First-principles data

r2SCAN+rVV10 gives a film of Cr(110) on TiO2(101) (rutile structure) an interlayer distance at the interface of 1.34 Å.

r2SCAN+rVV10 gives a film of Ag(111) on SiO2(100) (rutile structure) an interlayer distance at the interface of 2.78 Å.

r2SCAN+rVV10 predicts that a film of NiAl(110) on PbF2(111) (fluorite type) has an interlayer distance at the interface of 2.03 Å.

r2SCAN+rVV10 gives a film of Pd(001) on NiSi2(111) (fluorite type) an interlayer distance at the interface of 1.45 Å.

r2SCAN+rVV10 gives a film of Re(0001) on Ta2O5(100) (B-type pentoxide type) an interlayer distance at the interface of 1.98 Å.

r2SCAN+rVV10 predicts that a film of Cu(111) on TaN(001) (rock salt structure) has an interlayer distance at the interface of 2.29 Å.

r2SCAN+rVV10 predicts that Ce(001) on LiCl(110) (rock salt structure) has an interlayer distance at the interface of 2.59 Å.

r2SCAN+rVV10 predicts that Rh(111) on Sr-ended SrHfO3(010) (orthorhombic perovskite structure) has an interlayer distance at the interface of 2.31 Å.